First-principles data

Crystal  Symmetry  Case  Functional  Result
rhombohedral NdMgPO  R3̄m, No. 166  -  DFT-HSE06  largest on-site spin moment 2.823 μB
rhombohedral MnB₂GeO₆  R3̄, No. 148  spins alternating (10-10) planes  DFT-HSE06  largest on-site spin moment 4.516 μB; energy relative to the FM-initialized state -1.13 meV per Mn atom
Ba2GdNbO6  Fm-3m  -  DFT-HSE06  largest on-site spin moment 6.831 μB
fluorite-type AmO₂  -  +2.25% biaxial strain in the (001) plane, other dimensions held  DFT-r2SCAN  largest on-site spin moment 5.391 μB; E(ε) − E(0) 17.32 meV per atom; mean in-plane normal stress in the tension-positive convention 9.521 GPa